1. GaAl4P2As3 [I-4m2], (100) surface, 7.9 Å film: r2SCAN+rVV10 E_vac − E_VBM 5.7 eV
2. Ru5Ir4 [I4/mmm]: DFT-PBEsol average volume per atom 14 A^3/atom
3. Hf5Te4 (1 1 0) surface [I4/m], t_film = 7.5 Å: rev-vdW-DF2 workfunction 3.7 eV
4. Sr2GaSbP (1 0 0) surface [P2_1/m], t_film = 7.0 Å: DFT-PBEsol surface energy σ 0.3 J/m²
5. zinc-blende BeTe, Cr_{Be} defect, substitution level 1/27: TASK net spin magnetisation per cell 4.011 μB, highest spin magnetic moment among all atomic sites 4.034 μB
6. Rb2MnF5 [P4/mmm]: hybrid DFT (HSE06) (remark: doubtful) computed largest energy gap near the Fermi level 4.155 eV
7. CaAuSb (10-10) surface [P6_3mc], t_film = 8.1 Å: hybrid DFT (HSE06) (remark: doubtful: it includes the strain energy of another functional's geometry) surface energy σ 0.8 J/m²
8. Cu2PdSn [Pmn21]: BEEF-vdW DOS within ~0.4 eV of E_F 0.348 states/eV per atom